1. Y6Bi3SbTe2 [C2/m]: r2SCAN+rVV10 occupied Te 5p band center relative to the Fermi level -4.44 eV
2. Cu3GaTe4 [Pmn21]: r2SCAN+rVV10 occupied Te 5s band center relative to the Fermi level -11.38 eV, electron occupation of the 5p subshell per tellurium atom 4.5, occupied Te 5p band center relative to the Fermi level -2.88 eV